According to DFT-r2SCAN, a Ga atom (bonded to 4 O; 2.94 Å from the defect) at interstitial H (charge -1; as a hydroxyl; nearest metals Zn at 2.4 Å, Zn at 2.4 Å, Ga at 2.5 Å, In at 2.9 Å and Ga at 2.9 Å) in reduced-density amorphous InGaZnO4 (ρ = 5.53 g cm⁻³) (remark: such values missed their lab check; a learned potential made the glass; metals trap two of the electrons, and in HSE06 such forms are almost never as stable as charge +1; includes a lasting rearrangement of the glass) has a ⁷¹Ga C_Q of -17.1 MHz and an EFG asymmetry parameter η of 0.84.